Calculated properties

With G0W0@r2SCAN, we obtain for PbBrCl₃ (C2/m, No. 12) a calculated E_g,dir − E_g (G0W0, no excitonic effects) of 0.15 eV.

Calculations on RbK(IO₃)₂ (R3, No. 146) with G0W0@r2SCAN yield a calculated E_g,dir − E_g (G0W0, no excitonic effects) of 0.03 eV.

Calculations on KBa₂AgO₄ (potassium barium silver oxide) (I4/mmm, No. 139) with G0W0@r2SCAN yield a calculated E_g,dir − E_g (G0W0, no excitonic effects) of 0.00 eV.

With G0W0@r2SCAN, we obtain for Ba2TiSnO6 (Fm-3m) a calculated E_g,dir − E_g (G0W0, no excitonic effects) of 0.06 eV.

Calculations on CaAl2Se4 (Cccm) with G0W0@r2SCAN yield a calculated E_g,dir − E_g (G0W0, no excitonic effects) of 0.09 eV.

With G0W0@r2SCAN, we obtain for RbNbO₃ (rubidium niobate) (R3m, No. 160) a calculated E_g,dir − E_g (G0W0, no excitonic effects) of 0.84 eV.

Calculations on SnP₂O₇ (stannic pyrophosphate) (R-3, No. 148) with G0W0@r2SCAN yield a calculated E_g,dir − E_g (G0W0, no excitonic effects) of 0.31 eV.

With G0W0@r2SCAN, we obtain for CsBeVO₄ (cesium beryllium vanadium oxide) (F-43m, No. 216) a calculated E_g,dir − E_g (G0W0, no excitonic effects) of 0.15 eV.

Calculations on Mg₃Si₂Te₆ (P-31c, No. 163) with G0W0@r2SCAN yield a calculated E_g,dir − E_g (G0W0, no excitonic effects) of 0.04 eV.